Calculated properties

amorphous InGaZnO4 (cooled at 3 K/ps), O atom (bonded to 1 In and 2 Zn; 1.68 Å from the defect) at interstitial H (charge +1; as a hydroxyl; nearest metals Zn at 2.4 Å, Zn at 2.4 Å, In at 2.6 Å, Zn at 2.7 Å and In at 2.9 Å) by HSE06 on r²SCAN geometries (remark: such values missed their lab check; a learned potential made the glass) → quadrupole coupling C_Q of ¹⁷O -3.67 MHz